First-principles data

According to PBEsol, HfZrCu3 (001) (Cmcm) (8.4 Å thick layer) has a D(E) averaged from about 0.2 eV below to about 0.2 eV above EF of 0.899 states/eV per atom.

At the LDA level, C40 TaSi2 (11-20) (P6_422) (7.9 Å thick layer) shows a D(E) averaged from about 0.2 eV below to about 0.2 eV above EF of 0.514 states/eV per atom.

At the HSEsol level, the (001) surface of Zr8Au (I4/mmm) (8.4 Å film) shows a D(E) averaged from about 0.2 eV below to about 0.2 eV above EF of 0.628 states/eV per atom.

At the HSE12 level, Co2NiAl5 (I4mm) shows a D(E) averaged from about 0.2 eV below to about 0.2 eV above EF of 0.349 states/eV per atom.